{"compound": "RuCoFeV", "space_group": "Pmmm", "method": "DFT (r2SCAN)", "occupation n_4d per Ru atom": 7.4, "DOS-weighted average of E − E_F over occupied Ru 4d states [eV]": -3.39}
{"compound": "BiIn₆Mg₅", "space_group": "Immm", "method": "DFT (r2SCAN)", "occupation n_5s per In atom": 1.4, "DOS-weighted average of E − E_F over occupied In 5s states [eV]": -5.22, "occupation n_5p per In atom": 2.5, "DOS-weighted average of E − E_F over occupied In 5p states [eV]": -3.09, "occupation n_6s per Bi atom": 1.9, "DOS-weighted average of E − E_F over occupied Bi 6s states [eV]": -10.85}
{"compound": "In₄Ag₃Cu₂", "space_group": "C2/m", "method": "DFT (r2SCAN)", "occupation n_5p per In atom": 2.3, "DOS-weighted average of E − E_F over occupied In 5p states [eV]": -3.28}
{"compound": "MgLaGeSi", "space_group": "I4₁/amd", "method": "DFT (r2SCAN)", "occupation n_4p per Ge atom": 3.4, "DOS-weighted average of E − E_F over occupied Ge 4p states [eV]": -2.79, "occupation n_3p per Si atom": 2.7, "DOS-weighted average of E − E_F over occupied Si 3p states [eV]": -3.74}
{"compound": "Na2Ag2MnCl6", "space_group": "C2/m", "method": "r2SCAN+U+rVV10", "occupation n_4d per Ag atom": 9.9, "mean energy of the filled silver 4d states measured from the valence band edge [eV]": -1.77, "occupation n_3d per Mn atom": 5.2, "mean energy of the filled manganese 3d states measured from the valence band edge [eV]": -3.24, "occupation n_3p per Cl atom": 5.7, "mean energy of the filled chlorine 3p states measured from the valence band edge [eV]": -2.81}
{"compound": "PaLa₂Na₃Se₆", "space_group": "C2/m", "method": "r2SCAN+rVV10", "occupation n_4p per Se atom": 4.7, "DOS-weighted average of E − E_F over occupied Se 4p states [eV]": -3.86}
{"compound": "Ti₂BaF₁₀", "space_group": "C2/c", "method": "DFT (r2SCAN)", "occupation n_5p per Ba atom": 6.0, "mean energy of the filled barium 5p states measured from the valence band edge [eV]": -8.25, "occupation n_3d per Ti atom": 1.7, "mean energy of the filled titanium 3d states measured from the valence band edge [eV]": -2.86, "occupation n_2p per F atom": 5.6, "mean energy of the filled fluorine 2p states measured from the valence band edge [eV]": -1.71}
{"compound": "PdTiHf", "space_group": "P4/mmm", "method": "DFT (r2SCAN)", "occupation n_5d per Hf atom": 3.1, "DOS-weighted average of E − E_F over occupied Hf 5d states [eV]": -1.82, "occupation n_3d per Ti atom": 2.8, "DOS-weighted average of E − E_F over occupied Ti 3d states [eV]": -1.46, "occupation n_4d per Pd atom": 9.2, "DOS-weighted average of E − E_F over occupied Pd 4d states [eV]": -3.89}
{"compound": "Ga₄AuAg₄", "space_group": "I4/mmm", "method": "DFT (r2SCAN)", "occupation n_4d per Ag atom": 9.8, "DOS-weighted average of E − E_F over occupied Ag 4d states [eV]": -5.26, "occupation n_5d per Au atom": 9.7, "DOS-weighted average of E − E_F over occupied Au 5d states [eV]": -4.79, "occupation n_4s per Ga atom": 1.3, "DOS-weighted average of E − E_F over occupied Ga 4s states [eV]": -5.98}
{"compound": "EuRaSi₄N₇", "space_group": "P6₃mc", "method": "DFT (r2SCAN)", "occupation n_5d per Eu atom": 1.4, "mean energy of the filled europium 5d states measured from the valence band edge [eV]": -3.23, "occupation n_4f per Eu atom": 6.2, "mean energy of the filled europium 4f states measured from the valence band edge [eV]": -1.10, "occupation n_3p per Si atom": 1.2, "mean energy of the filled silicon 3p states measured from the valence band edge [eV]": -4.85}
{"compound": "AlGaZnHf", "space_group": "Pmmm", "method": "DFT (r2SCAN)", "occupation n_5d per Hf atom": 3.7, "DOS-weighted average of E − E_F over occupied Hf 5d states [eV]": -2.71, "occupation n_3d per Zn atom": 9.9, "DOS-weighted average of E − E_F over occupied Zn 3d states [eV]": -7.89, "occupation n_4s per Ga atom": 1.1, "DOS-weighted average of E − E_F over occupied Ga 4s states [eV]": -7.34}
{"compound": "TcCs₃N₃", "space_group": "C2/m", "method": "r2SCAN+rVV10", "occupation n_5p per Cs atom": 5.9, "mean energy of the filled cesium 5p states measured from the valence band edge [eV]": -9.85, "occupation n_4d per Tc atom": 4.9, "mean energy of the filled technetium 4d states measured from the valence band edge [eV]": -4.37, "occupation n_2p per N atom": 4.2, "mean energy of the filled nitrogen 2p states measured from the valence band edge [eV]": -2.91}